Calculated properties

Crystal & System & Theory & Remark & Ta-C distance in the transition state (breaking bond) [Å] & C-H distance in the transition state (forming bond) [Å] & Magnitude of the transition state's imaginary frequency (rigid slab) [cm-1] & Net Bader charge on the adsorbate in the transition state [e] & Zero-point correction to the forward barrier [eV] \\
\hline
reaction Ta(CH3)2* + H* → Ta(CH3)* + CH4* on Al-terminated Al3Ta(110) precovered with 17.9 Ta per nm² & 1.4 nm² cell & rev-vdW-DF2 & the barrier may be too high, as the path starts above the reactants' lowest state; a lower path, on which other bonds change too, may exist; the barrier may be too low, as DFT didn't follow the whole path; DFT didn't follow the whole path & 2.39 & 1.48 & 1116 & -0.48 & 0.00 \\